First-principles data

[r2SCAN+rVV10] niobium oxytribromide in #113: magnetization M = 0.00 μ_B/atom
[r2SCAN+U] CoInO3 in #186: formation energy = -1.47 eV per atom